Computed values

[vdW-DF3-opt2] orthorhombic BaSrSnO4 in Cmcm, La substitutional on Sr, 1 in 6 (remark: doubtful: it includes the strain energy of another functional's geometry): substitution energy = -0.17 eV
[PBEsol] trigonal CaPdSn in P31m, Cu substitutional on Pd (next to 6 Ca and 3 Sn), 1 in 9: substitution energy = 1.21 eV
[r2SCAN] YbF3 in Pnma, Br substituting for F (2-fold site), 1 in 24: substitution energy = 5.06 eV
[r2SCAN] monoclinic Ba2ThAg2Se5 in C2/m, La substitutional on Ba, 1 in 6: substitution energy = 0.70 eV
[r²SCAN+rVV10] orthorhombic In2GaP2Sb in Imm2, Si substitutional on Ga, 1 in 5 (remark: doubtful): substitution energy = 1.53 eV
[HSE06] monoclinic Y2Ir3Si5 in C2/c, Pb substitutional on Si (site 1 of 3), 1 in 20 (remark: doubtful: it includes the strain energy of another functional's geometry): substitution energy = 2.74 eV
[PET-MAD-S 1.6 (machine-learned potential)] trigonal LaPt4Ni in P-31m, Ir substitutional on Pt (6-fold site), 1 in 24: substitution energy = 0.86 eV
[r2SCAN] monoclinic ordered In0.25Al0.75P in Pm, Zn substitutional on Al (site 2 of 3), 1 in 12: substitution energy = 1.66 eV
[PET-OMAD-S (machine-learned potential)] Sc4BiSe2 in P21/m, Sn substituting for Bi, 1 in 4: substitution energy = -0.12 eV
[PBEsol] monoclinic Cu2SnTe3 in Cm, Se substitutional on Te (next to 3 Cu and 1 Sn), 1 in 15: substitution energy = -0.25 eV
[PBEsol] tetragonal ordered Hf0.75Zr0.25C in P4/mmm, Sc substitutional on Hf (site 1 of 2), 1 in 12: substitution energy = 1.10 eV
[r2SCAN] KLaS2 in R-3m, Bi substituting for La, 1 in 7: substitution energy = 5.07 eV
[r2SCAN] cubic Mn3GeC in Pm-3m, Sn substitutional on Ge, 1 in 7 (remark: doubtful): substitution energy = 0.14 eV
[PBEsol] cubic V6FeIr in Pm-3, Al substitutional on Fe, 1 in 4: substitution energy = 0.18 eV
[r2SCAN] orthorhombic ordered Ba0.5Ca0.5SnO3 in Pmn2_1, N substitutional on O (site 1 of 4), 1 in 24: substitution energy = 5.10 eV
[optB86b-vdW] SnWO5 in C2, In substituting for Sn, 1 in 4 (remark: doubtful: it includes the strain energy of another functional's geometry): substitution energy = 2.26 eV